Simulation summary

Calculations on C migration by the interstitial mechanism in RhSi (Pnma) (in the fastest direction, along [100]) with r2SCAN + harmonic transition-state theory (remark: not checked against measurements) yield a log10 of the diffusion coefficient in m²/s at 100 °C of -22.5, a log10 of the diffusion coefficient in m²/s at 400 °C of -15.2, a log10 of the diffusion coefficient in m²/s at 800 °C of -11.9, a diffusion activation energy Q (from the slope of the Arrhenius plot at 400 °C) of 1.19 eV and a log10 of the diffusion pre-exponential factor D_0 (m²/s) at 400 °C of -6.3.
Calculations on F_{i} migration in NbB2 (P6/mmm) (slowest direction, parallel to [001]) with PBEsol + harmonic transition-state theory on rescaled r2SCAN geometries and vibrations (remark: not checked against measurements; the real crystal is probably full of vacancies, unlike this ideal one; most of the impurity would be trapped at vacancies, so a measured diffusivity would be lower) yield a log10 of the diffusion coefficient in m²/s at 100 °C of -20.6, a log10 of the diffusion coefficient in m²/s at 400 °C of -13.9, a log10 of the diffusion coefficient in m²/s at 800 °C of -10.9, a diffusion activation energy Q (from the slope of the Arrhenius plot at 400 °C) of 1.11 eV and a log10 of the diffusion pre-exponential factor D_0 (m²/s) at 400 °C of -5.7.